Formula & Space group & System & Method & Result \\
\hline
tetragonal W$_{4}$VGe$_{2}$Si & I4/mcm, tetragonal & - & r2SCAN & modulus of rigidity 129 GPa; elastic modulus 333 GPa \\
rhombohedral PtSrBa & R3m, rhombohedral & - & r²SCAN+rVV10 & energy barrier for interlayer sliding 1.54 meV/Å²; barrier height for layer gliding (at the higher-barrier gap where there are two) 1.54 meV/Å² \\
tetragonal Ba$_{3}$Ge$_{4}$Se & I4/mcm, tetragonal & - & r2SCAN & atomic volume 31.4 Å3/atom \\
ilmenite-type ZnSiO$_{3}$ & - & - & HSE06+D3 & magnetic moment per atom 0.00 Bohr magnetons per atom \\
triclinic MoW$_{2}$Fe$_{2}$O$_{12}$ & P$\bar{1}$, triclinic & - & r²SCAN+U & magnetic moment per atom 0.00 Bohr magnetons per atom \\
orthorhombic AlGd$_{3}$O$_{6}$ & Cmc2$_{1}$, orthorhombic & - & PBEsol, at the excited state's structure & depth of the Ce³⁺ 5d level below the conduction band minimum 0.59 eV \\
rhombohedral In$_{7}$Mg$_{3}$Te$_{8}$ & R$\bar{3}$m, rhombohedral & - & r²SCAN+rVV10 & magnetic moment per atom 0.00 Bohr magnetons per atom \\
tetragonal TiSr$_{2}$GeO$_{6}$ & P4/mmm, tetragonal & (102) surface plane & r2SCAN & surface energy 1.16 J/m² \\